Calculated properties

Task: estimate the HSE06 result for Ra2LaOsO6 in Fm-3m.
Answer: net spin moment 0.00 μ_B/atom

Task: estimate the HSE06 result for Yb2VO4 in P42/ncm.
Answer: net spin moment 0.14 μ_B/atom

Task: estimate the HSE06+D3 result for SnBaF4 in #129.
Answer: net spin moment 0.00 μ_B/atom

Task: estimate the r²SCAN+U+rVV10 result for NiMnSc<sub>2</sub>O<sub>6</sub> in P2<sub>1</sub>/c (remark: the magnetic order is undecided).
Answer: net spin moment 0.50 μ_B/atom